Calculated properties

- α-cristobalite SiO2(101) surface with 4.9 single silanol groups/nm², reaction O-H* + SiH3Me → O-SiH2Me* + H2 (first ligand exchange), simulation box cross-sectional area: 1.63 nm2: r²SCAN+rVV10 (remark: not checked against measurements) energy change on reactant adsorption (adsorbed minus separated) -0.32 eV, ΔE from infinitely separated reactants to infinitely separated products -0.95 eV, energy of the separated products relative to the separated reactants for the best site identified -1.09 eV, ΔE (separated reactants → adsorbed products, before desorption) -1.00 eV, desorption energy of the gas-phase product 0.05 eV